Calculated properties

We ran HISS on a tantalum atom occupying a hafnium lattice site (TaHf) in polar orthorhombic hafnium dioxide [Pca21] (total magnetic moment 1 μB for q = -4 and 0 μB for q = -5) (remark: an unsure charge correction; such values missed their lab check) and found that its Franck–Condon relaxation energy in charge state -4 after a vertical transition from charge state -5 is 0.83 eV, its Huang-Rhys parameter for charge state -4, from the relaxed geometry of charge state -5 is 25, its effective vibrational quantum ħΩ at charge -4 along the generalized coordinate Q between charge states -4 and -5 is 24 meV, its Franck–Condon relaxation energy in charge state -5 after a vertical transition from charge state -4 is 0.80 eV, its Huang-Rhys parameter for charge state -5, from the relaxed geometry of charge state -4 is 23 and its effective vibrational quantum ħΩ at charge -5 along the generalized coordinate Q between charge states -4 and -5 is 26 meV.
When an erbium atom occupying a silicon lattice site (ErSi) in GeSi3 [P-4m2] (ordered alloy, Wyckoff position 2g with 2 Si and 2 Ge neighbors at an average distance of 2.38 Å) is calculated with r2SCAN with HSE06 band edges (remark: a charge may not be stable; unreliable, as a larger cell changes the relaxation energy greatly; this method missed its lab check on levels), the relaxation energy for electron capture in charge state 0 is 0.55 eV and the mean phonon energy E_ph for capture of an electron by the 0 charge state is 16 meV.
When a carbon vacancy defect (VC) in 4H-carborundum (quasi-cubic C site, spin moment 0 μB in charge state 0 and 1 μB in charge state -1) is calculated with HISS (remark: one charge is never the lowest (negative U); such values missed their lab check), the Franck–Condon relaxation energy in charge state 0 after a vertical transition from charge state -1 is 0.75 eV, the Huang-Rhys parameter for charge state 0, from the relaxed geometry of charge state -1 is 19, the effective vibrational quantum ħΩ at charge 0 along the generalized coordinate Q between charge states 0 and -1 is 35 meV, the Franck–Condon relaxation energy in charge state -1 after a vertical transition from charge state 0 is 0.61 eV, the Huang-Rhys parameter for charge state -1, from the relaxed geometry of charge state 0 is 18 and the effective vibrational quantum ħΩ at charge -1 along the generalized coordinate Q between charge states 0 and -1 is 30 meV.
When a manganese atom occupying a silicon lattice site (MnSi) in beta-trisilicon tetranitride (total magnetic moment 3 μB for q = 0 and 4 μB for q = -1) is calculated with r²SCAN (remark: such values missed their lab check), the Franck–Condon relaxation energy in charge state 0 after a vertical transition from charge state -1 is 0.71 eV, the Huang-Rhys parameter for charge state 0, from the relaxed geometry of charge state -1 is 10, the effective vibrational quantum ħΩ at charge 0 along the generalized coordinate Q between charge states 0 and -1 is 58 meV, the Franck–Condon relaxation energy in charge state -1 after a vertical transition from charge state 0 is 0.77 eV, the Huang-Rhys parameter for charge state -1, from the relaxed geometry of charge state 0 is 11 and the effective vibrational quantum ħΩ at charge -1 along the generalized coordinate Q between charge states 0 and -1 is 59 meV.
We ran HSE06 on a phosphorus atom occupying an oxygen lattice site (PO) in alpha-aluminium oxide (total magnetic moment 1 μB for q = +4 and 0 μB for q = +3) (remark: it has rearranged away from the named sites; an unsure charge correction; such values missed their lab check) and found that its Franck–Condon relaxation energy in charge state +4 after a vertical transition from charge state +3 is 1.66 eV, its Huang-Rhys parameter for charge state +4, from the relaxed geometry of charge state +3 is 31, its effective vibrational quantum ħΩ at charge +4 along the generalized coordinate Q between charge states +4 and +3 is 46 meV, its Franck–Condon relaxation energy in charge state +3 after a vertical transition from charge state +4 is 1.74 eV, its Huang-Rhys parameter for charge state +3, from the relaxed geometry of charge state +4 is 29 and its effective vibrational quantum ħΩ at charge +3 along the generalized coordinate Q between charge states +4 and +3 is 53 meV.
We ran r²SCAN on Be on Al's site next to a vacancy of Al in wurtzite AlN [P63mc] (net spin 0 μB at charge 0 and 1 μB at charge -1) (remark: the spin is unsure; may be a broken-symmetry spin state; such values missed their lab check) and found that its Franck–Condon relaxation energy in charge state 0 after a vertical transition from charge state -1 is 0.46 eV, its Huang-Rhys parameter for charge state 0, from the relaxed geometry of charge state -1 is 7.0, its effective vibrational quantum ħΩ at charge 0 along the generalized coordinate Q between charge states 0 and -1 is 50 meV, its Franck–Condon relaxation energy in charge state -1 after a vertical transition from charge state 0 is 0.45 eV, its Huang-Rhys parameter for charge state -1, from the relaxed geometry of charge state 0 is 6.9 and its effective vibrational quantum ħΩ at charge -1 along the generalized coordinate Q between charge states 0 and -1 is 50 meV.
When a germanium atom occupying a zirconium lattice site (GeZr) in baddeleyite (zirconium oxide) (total magnetic moment 1 μB for q = +1 and 0 μB for q = 0) is calculated with r²SCAN (remark: from an extrapolated curve; such values missed their lab check), the Franck–Condon relaxation energy in charge state +1 after a vertical transition from charge state 0 is 0.61 eV and the Huang-Rhys parameter for charge state +1, from the relaxed geometry of charge state 0 is 14.
We ran HISS on a vacancy–vacancy defect pair (VO–VIn) in indium gallium zinc oxide (InGaZnO4) [P2/m] (cation-ordered, In site with 6 O neighbours (mean 2.19 Å) and O site with 3 In + 1 Zn neighbours (mean 2.12 Å), moment 1 μB in charge state +2 and 2 μB in charge state +1, metastable configuration at charge +2) (remark: may be a broken-symmetry spin state; one charge is never the lowest (negative U); from an extrapolated curve; such values missed their lab check) and found that its Franck–Condon relaxation energy in charge state +2 after a vertical transition from charge state +1 is 1.20 eV and its Huang-Rhys parameter for charge state +2, from the relaxed geometry of charge state +1 is 36.